trigonal NbTiCrO6 (P3, trigonal) was studied in PBEsol+U (remark: without LO-TO splitting), where its top optical phonon equals 796 cm⁻¹.
Within HSE06, orthorhombic Zn2SiO4 (Pbca, orthorhombic) (remark: without LO-TO splitting) is found to have a top optical phonon of 985 cm⁻¹.